DFT results

ordered TlHg$_{0.5}$Zn$_{0.5}$F$_3$ (space group R$\bar{3}$), gap: HSE06, wavelength: 589, thickness: 500 by r2SCAN with independent particles and HSE06's gap, at 589 nm => sub-direct-gap refractive index n(589 nm) 1.86, double refraction at 589 nm (if that is longer than the direct-gap wavelength) 0.003